Calculated properties

crystal; space group; theory; remark; calculated energy band gap [eV]
LiCN2H; R3; r2SCAN; -; 4.12
GaAsH2Cl2; Pmmn; r2SCAN+D4; -; 3.11
Be2Pt; I4/mmm; PBE; -; 0.00
Pb2BO3I; P321; DD-r2SCANH with spin-orbit coupling; -; 4.22
TaErO4; I41/amd; HSE06; 4f levels left out; 6.05
ZrBrCl4; C2; HSE06; -; 2.91
SiCl2; Pnma; HSE06; -; 2.77
MgSrH4; Cmc21; HSE06; -; 3.66
Cs3Mn2GeCl9; Amm2; HSE06; -; 2.68
LuAgTe2; I41/amd; HSE06; -; 0.77
Zn2MgTeO6; R3; G0W0 with spin-orbit coupling; -; 4.62
Hg2SiO4; Fddd; an optimally tuned hybrid with spin-orbit coupling; -; 3.70
PtNa2Te2; Immm; HSE06; -; 1.10
vacancy-ordered double perovskite Rb2HfCl6; Fm-3m; HSE06; -; 5.41
YSeBr; Pmmn; r2SCAN+D4; -; 2.76
KF·2H2O; Pmc21; r2SCAN+rVV10; -; 5.86